We ran r2SCAN+rVV10 on SOCl2 adsorbed on bare monoclinic HfO2(-111) (coverage 0.76 per nm², intact) (remark: partly dissociated, with a bond stretched by over 18%; at best metastable, as a reacted form is lower in r2SCAN+rVV10) and found that its q_ads (Bader, net) is -0.12 e and its shift in the local vacuum level above the surface upon adsorption is 0.24 eV.
When Ru(PF3)2 adsorbed on the Ru/Si-terminated (110) facet of RuSi with CsCl-type structure at an P precoverage of 6.2 per nm² (0.97 nm² cell) is calculated with rev-vdW-DF2 (remark: the surface itself rearranges; the layer rearranges into a higher form than its reference, and a lower one may exist), the total net Bader charge summed over the adsorbate atoms is -0.01 e, the adsorption-induced work function change is 0.11 eV and the top harmonic vibrational frequency of the adsorbed species is 856 cm⁻¹.
We ran rev-vdW-DF2 on CH2CH2OH adsorbed on Rh(111) with a precoverage of 3.0 PF3 nm⁻² (1.01 nm² cell) and found that its total net Bader charge summed over the adsorbate atoms is -0.04 e, its adsorption-induced work function change is -0.49 eV and its top harmonic vibrational frequency of the adsorbed species is 3552 cm⁻¹.
We ran rev-vdW-DF2 on IrCl(CO)3 adsorbed on Zn-precovered Ir(111) with 15.5 Zn atoms per nm² (1.03 nm² cell) (remark: it may split as it lands) and found that its total net Bader charge summed over the adsorbate atoms is -0.55 e, its adsorption-induced work function change is 0.07 eV and its top harmonic vibrational frequency of the adsorbed species is 2033 cm⁻¹.
When C atom on the mixed Al/Co-terminated CoAl(110) surface bearing 6.6 CO/nm² (0.91 nm² cell) is calculated with rev-vdW-DF2 (remark: the layer rearranges into a higher form than its reference, and a lower one may exist), the total net Bader charge summed over the adsorbate atoms is -1.60 e, the adsorption-induced work function change is -0.01 eV and the top harmonic vibrational frequency of the adsorbed species is 866 cm⁻¹.
We ran r2SCAN+rVV10 on InMe3 adsorbed on bare 4H-SiC(11-20) (coverage 0.93 per nm², intact) (remark: partly dissociated, with a bond stretched by over 18%; at best metastable, as a reacted form is lower in r2SCAN+rVV10) and found that its q_ads (Bader, net) is -0.37 e and its shift in the local vacuum level above the surface upon adsorption is -1.61 eV.
When CH2CC on Al-terminated NiAl(100) is calculated with rev-vdW-DF2, the total net Bader charge summed over the adsorbate atoms is -2.63 e, the ΔΦ (after minus before adsorption) at one adsorbate per 1.0 nm² is 0.04 eV and the top harmonic vibrational frequency of the adsorbed species is 3063 cm⁻¹.
When H adatom on Pt-precovered (12.7 per nm²), Si-terminated PtSi(011) (axes b < a < c) (1.58 nm² cell) is calculated with rev-vdW-DF2 (remark: the surface itself rearranges; the layer rearranges into a lower form than its reference; the layer has a lower arrangement that the search missed; the layer is metastable), the total net Bader charge summed over the adsorbate atoms is -0.07 e and the top harmonic vibrational frequency of the adsorbed species is 1353 cm⁻¹.
When N2O adsorbed on Mo(110) with a precoverage of 2.9 (CH3)3CN nm⁻² (1.75 nm² cell) is calculated with rev-vdW-DF2 (remark: an adsorbed state may be short-lived; it may split as it lands), the total net Bader charge summed over the adsorbate atoms is -1.52 e, the adsorption-induced work function change is 0.23 eV and the top harmonic vibrational frequency of the adsorbed species is 1249 cm⁻¹.
We ran rev-vdW-DF2 on COOH adsorbed on Ru(0001) with a precoverage of 2.0 CH2CHCHCH2 nm⁻² (1.02 nm² cell) and found that its total net Bader charge summed over the adsorbate atoms is -0.50 e, its adsorption-induced work function change is 0.23 eV and its top harmonic vibrational frequency of the adsorbed species is 3509 cm⁻¹.
When SiIN(C(CH3)(NCH3))(CH3) adsorbed on Co/Si-terminated CoSi2(110) is calculated with rev-vdW-DF2, the total net Bader charge summed over the adsorbate atoms is -1.03 e, the ΔΦ (after minus before adsorption) at one adsorbate per 1.21 nm² is -0.58 eV and the top harmonic vibrational frequency of the adsorbed species is 3029 cm⁻¹.
When AlCl3 on Al-terminated Al3Ta(110) with a preadsorbed N(CH3)2 density of 3.6 × 10¹⁴ cm⁻² (1.4 nm² cell) is calculated with rev-vdW-DF2, the total net Bader charge summed over the adsorbate atoms is -1.17 e, the adsorption-induced work function change is 0.58 eV and the top harmonic vibrational frequency of the adsorbed species is 433 cm⁻¹.